{"compound": "La2AgScTe5", "space_group": "Cmc2_1", "method": "r2SCAN+rVV10", "conduction-band effective mass [mₑ]": 0.75}
{"compound": "Rb2SmTmO4", "space_group": "P2/m", "method": "r²SCAN", "conduction-band effective mass [mₑ]": 0.61}
{"compound": "BaSr(SeO3)2", "space_group": "R-3", "method": "r²SCAN", "conduction-band effective mass [mₑ]": 2.40}
{"compound": "Na2Cu2(P2O7)F2", "space_group": "C2/c", "method": "r²SCAN", "conduction-band effective mass [mₑ]": 30.00}
{"compound": "Sr2HgAsP", "space_group": "Cmc21", "method": "r2SCAN+rVV10", "conduction-band effective mass [mₑ]": 0.15}
{"compound": "Cs2Sc2TeSe3", "space_group": "P3m1", "method": "r2SCAN+rVV10", "conduction-band effective mass [mₑ]": 0.66}
{"compound": "In2S3", "space_group": "Fddd", "method": "r²SCAN", "conduction-band effective mass [mₑ]": 0.63}
{"compound": "pyrophyllite dehydroxylate (Al2Si4O11)", "method": "r2SCAN+rVV10", "conduction-band effective mass [mₑ]": 0.51}
{"compound": "NaScTe2", "space_group": "R-3m", "method": "r2SCAN+rVV10", "conduction-band effective mass [mₑ]": 0.65}
{"compound": "Tb7CoI12", "space_group": "R-3", "method": "r2SCAN+rVV10", "conduction-band effective mass [mₑ]": 2.50}
{"compound": "C11H19NO6", "space_group": "P-1", "method": "r2SCAN+rVV10", "conduction-band effective mass [mₑ]": 32.00}
{"compound": "NaInGe2Cl8", "space_group": "P-1", "method": "r2SCAN+rVV10", "conduction-band effective mass [mₑ]": 2.50}
{"compound": "Sr2MgNpO6", "space_group": "P21/c", "method": "r²SCAN", "conduction-band effective mass [mₑ]": 30.00}
{"compound": "C10H10F2O6", "space_group": "P-1", "method": "r2SCAN+rVV10", "conduction-band effective mass [mₑ]": 14.00}
{"compound": "RbAmCl6", "space_group": "C2/m", "method": "r2SCAN+rVV10", "conduction-band effective mass [mₑ]": 2.10}
{"compound": "KLiTiN2", "space_group": "C2/m", "method": "r²SCAN", "conduction-band effective mass [mₑ]": 1.40}
{"compound": "CuMoO4", "space_group": "P-1", "method": "r²SCAN", "conduction-band effective mass [mₑ]": 13.00}
{"compound": "Rb2KRhF6", "space_group": "I4/m", "method": "r²SCAN", "conduction-band effective mass [mₑ]": 4.30}
{"compound": "NaBi2OsO6", "space_group": "R3", "method": "r²SCAN", "conduction-band effective mass [mₑ]": 4.10}
{"compound": "K3Na2TlF6", "space_group": "C2/m", "method": "r²SCAN", "conduction-band effective mass [mₑ]": 0.92}
{"compound": "LiTlHfCl6", "space_group": "P-31c", "method": "r2SCAN+rVV10", "conduction-band effective mass [mₑ]": 1.50}
{"compound": "LiCa3OsO6", "space_group": "R-3c", "method": "r²SCAN", "conduction-band effective mass [mₑ]": 3.20}
{"compound": "CsNa2SbO4", "space_group": "I-42m", "method": "r²SCAN", "conduction-band effective mass [mₑ]": 0.47}
{"compound": "MnHfSe3", "space_group": "Ama2", "method": "r2SCAN+rVV10", "conduction-band effective mass [mₑ]": 0.78}
{"compound": "Ga2S3", "space_group": "C2/m", "method": "r2SCAN+rVV10", "conduction-band effective mass [mₑ]": 0.30}
{"compound": "Ca2GeSe4", "space_group": "P2_1", "method": "r2SCAN+rVV10", "conduction-band effective mass [mₑ]": 0.65}
{"compound": "La2SF4", "space_group": "P4_2/mnm", "method": "r²SCAN", "conduction-band effective mass [mₑ]": 2.80}
{"compound": "Mg6Se5S", "space_group": "C2/m", "method": "r²SCAN", "conduction-band effective mass [mₑ]": 0.32}
{"compound": "RbUCl6", "space_group": "R-3m", "method": "r2SCAN+U", "conduction-band effective mass [mₑ]": 5.90}
{"compound": "Tl3Mn2VF9", "space_group": "P-3m1", "method": "r2SCAN+U", "conduction-band effective mass [mₑ]": 0.47}
{"compound": "BaMgZnS3", "space_group": "Cmcm", "method": "r²SCAN", "conduction-band effective mass [mₑ]": 0.48}
{"compound": "AgBi2O3F", "space_group": "P2_1/m", "method": "r2SCAN+rVV10", "conduction-band effective mass [mₑ]": 0.80}